## BaCaZnAg (Amm2)
r²SCAN results
room-temperature resistivity: 34 μΩ cm

## HfNb₂N (P4/nmm), +3% biaxial strain in the (001) plane
HSE results
remark: without LO-TO splitting
top zone-centre optical mode: 579 cm⁻¹

## Ti₂WAl₃ (Cmmm)
r²SCAN results
ΔEf: -0.3 eV/atom

## Be4S3O (Amm2)
HLE16 results
theoretical E_gap: 3.5 eV